Simulation summary

Q: What does r2SCAN + spin-orbit coupling give for BaZnPF (P4/nmm, No. 129) (remark: The undoped crystal's own electrons and holes change the coefficient by 10 μV/K or more up to 10¹⁸ per cm³ at 600 K and up to 10¹⁹ at 900 K, and the second set's often at heavier doping and lower temperature too. Those values hang on the gap, and on giving electrons and holes the same relaxation time. r2SCAN usually makes a gap too narrow. HSE06 gives these bands a gap of 1.19 eV)?
A: The undoped Seebeck coefficient with scattering by density of states (600 K) is -591 μV/K and the undoped Seebeck coefficient with scattering by density of states (900 K) is -410 μV/K.

Task: estimate the r²SCAN result for Ag3AsS4 (Pmn2_1, No. 31).
Answer: vibrational free energy (50 K) 30 meV/atom, vibrational free energy (100 K) 23 meV/atom, vibrational free energy (200 K) -3 meV/atom, vibrational free energy (298 K) -38 meV/atom, vibrational free energy (600 K) -190 meV/atom and vibrational free energy (1000 K) -451 meV/atom

Q: What does HSE06 + spin-orbit coupling give for electrons in SrCaGa4O8 (Imm2)?
A: The Seebeck coefficient at 900 K (doping 1e+18 per cm³) is -509 μV/K, the Seebeck coefficient at 900 K (doping 1e+19 per cm³) is -313 μV/K and the Seebeck coefficient at 900 K (doping 1e+20 per cm³) is -136 μV/K.

Task: estimate the r²SCAN result for melilite-type Na2LiBe2F7.
Answer: powder d 0.02 pm/V, largest d with pump and harmonic polarised alike 0.02 pm/V and Miller ratio 0.033 pm/V